With r²SCAN, we obtain for PaCo2Zn (space group Fm-3m) a formation energy from the elements of -0.08 eV atom⁻¹.